Ni5Rh4, thin (100)-oriented layer, approximately 8 Å thick, {110} in cubic notation by DFT (r2SCAN) -> net magnetization 1.00 μB/atom
HfPo (P63/mmc), (11-20) surface, 3.7 Å film by hybrid DFT (HSE06) -> work function φ 3.58 eV
Ni2PtRh5 (I4/mmm), neutral vacant nickel site (VNi), 32 atoms per supercell by DFT (r2SCAN) -> average outward displacement of the defect's nearest neighbors -0.018 Å, maximum change in position of a host atom 0.021 Å
HfTaNb4B8 (C2/m) by DFT (r2SCAN) -> avg. distance from Hf to its 12 NNs 2.478 Å, avg. distance from Ta to its 12 NNs 2.476 Å